According to PBE, the (112̄0) surface of NdY [R3̄m] (d_slab = 3.6 Å) (remark: not the ground state) has a surface energy of 0.96 J m⁻².
At the r²SCAN level, a neutral Rh vacancy in B20 RhSi [P213] (32-atom cell) shows a mean radial displacement of the defect's first coordination shell (positive outward) of -0.022 Å and a maximum displacement of a host atom from its unrelaxed position of 0.146 Å.
According to LDA, the (110) surface of carobbiite (KF) (d_slab = 3.8 Å) has a valence band maximum below the vacuum level of 6.15 eV. Experiment gives KF (Fm-3m) an ionisation energy of 10.44 eV (photoelectric threshold).
At the PW91 level, the (110) surface of elpasolite Rb₂KCrF₆ (d_slab = 6.3 Å) shows an electron affinity χ of 1.57 eV.
At the LDA level, RuCoSi₂ [P2₁] shows a net magnetization of 0.00 μB per atom.
At the PBEsol level, the (101) surface of CoNiSi4 [P4/mmm] (12.3 Å film) shows a surface energy of 1.56 J m⁻².
According to PBE, the (100) surface of LiBeAs [P4/nmm] (d_slab = 7.5 Å) has a surface energy of 0.58 J m⁻².
At the PBE level, a 2D form of WTe₂ shows an electron affinity χ of 3.46 eV.
According to LDA, the (112̄0) surface of NiAs-type AuSn (d_slab = 4.3 Å) has a surface energy of 0.76 J m⁻².
At the PBEsol level, NiCoPd₆ [P4/mmm] shows a computed energy gap of 0.00 eV.
At the PBE+D3 level, In₂Ga₃AlAs₅P [P1] (remark: doubtful: it includes the strain energy of another functional's geometry) shows a formation energy from the elements of -0.34 eV/atom.
At the LDA level, the (101) surface of VSb₂ [I4/mcm] (d_slab = 6.3 Å) shows a net magnetization of 0.26 μB per atom.
According to PBE, lead incorporated on the bismuth sublattice (PbBi) in Bi₂O₂Se [I4/mmm] (with 10% lead) (remark: doubtful: the moment doesn't fit the electron count, so bands are partly filled on this k-mesh) has a net magnetic moment of the simulation cell (spin only) of 0.778 Bohr magnetons and a maximum spin magnetic moment on a single atom of 0.098 Bohr magnetons.
At the PBE+D3(BJ) level, a sheet of SbP [Aem2] (4 layers) shows a mean NN distance of 2.463 Å, a thickness between the outermost atoms of 18.34 Å and an average spacing between adjacent layers of 5.284 Å.
According to PET-OMAD-S (machine-learned potential), the (112̄0) surface of ordered In₀.₄Ga₀.₆As₀.₈Sb₀.₂ [R3m] (d_slab = 4.2 Å) has a surface energy of 0.46 J m⁻².
At the revPBE level, B33 ZrNi shows a computed energy gap of 0.00 eV. In the lab, it shows a band gap of 0 eV (CrB type, a metal, no gap).
At the PBE+D3(BJ) level, AlInGa₄P₄As₂ [Cm] shows a computed energy gap of 1.30 eV.
According to HSE06@PBE, A-type La₂O₃ has a computed direct band gap of 5.851 eV. As measured, La2O3 (C-form, Ia-3) has an optical gap of 5.6 eV (film, onset of strong absorption, UV absorption edge).
According to PBEsol, the (100) surface of Li3AgCl3Br [I4mm] (7.8 Å film) has an electron affinity χ of 3.07 eV.
According to PBE, the (112̄0) surface of ordered NiP₀.₅As₀.₅ [P6̄m2] (d_slab = 3.5 Å) has a density of states within about 0.2 eV of the Fermi energy of 0.529 states/eV per atom.
At the WC level, the (112̄0) surface of LaAuGe [P6₃mc] (d_slab = 4.5 Å) shows a work function φ of 3.59 eV.
At the r2SCAN+SOC level, vanadium incorporated on the titanium sublattice in TiTaC₂ [Pmmn] (substituted fraction x = 1/8) shows a density of states within about 0.4 eV of the Fermi energy of 0.293 states/eV per atom.
At the PBE+D3(BJ) level, chlorine incorporated on the sulfur sublattice (ClS) (site 1 of 4) in Mo₃ReS₈ [Pmm2] (with 6.25% chlorine) shows a density of states within about 0.4 eV of the Fermi energy of 0.373 states/eV per atom.
According to PBE+rVV10L, a 2D form of WVS₄ [C2/m] (1 ML) has a density of states within about 0.2 eV of the Fermi energy of 0.513 states/eV per atom.
According to PBEsol, a neutral H interstitial in NaAlSi [P4/nmm] (under +0.75% of biaxial strain in the (001) plane, 24-atom cell) has a maximum displacement of a host atom from its unrelaxed position of 0.289 Å.
According to optB88-vdW, the (0001) surface of alpha-quartz SiO2 [P3121] (11.0 Å film) has a valence band maximum below the vacuum level of 8.62 eV. Experimentally, SiO2 (amorphous) has an ionisation energy of 9.4 eV.
At the LDA level, a slab model of the (110) surface of ordered Sc₀.₅Al₀.₅N (slab thickness ca. 8 Å, Miller indices {100} in the underlying cubic lattice, Ga substitution at the outermost Sc positions) shows an electron affinity χ of 3.99 eV.
At the r2SCAN+D3(BJ) level, a neutral native thorium interstitial (Thᵢ) in L12 ThRh₃ (simulation box of 32 atoms) shows a density of states within about 0.4 eV of the Fermi energy of 0.894 states/eV per atom.
At the PBE0@PBE level, Mg₃ZnS₃O [Amm2] shows a computed widest gap in the density of states around EF of 3.881 eV and a computed gap between the highest occupied and lowest unoccupied levels of 3.881 eV.
According to PBEsol, TaMo₃ [R3̄m] has a length of lattice vector a of 8.926 Å and a unit-cell edge length c of 2.755 Å.
At the PBE level, antimony incorporated on the niobium sublattice (SbNb) in TaNbCN [R3m] (substituted fraction x = 1/7) shows a density of states within about 0.4 eV of the Fermi energy of 0.312 states/eV per atom.
According to PBE, the (100) surface of C11b WSi₂ (d_slab = 6.5 Å) has a surface energy of 2.70 J m⁻².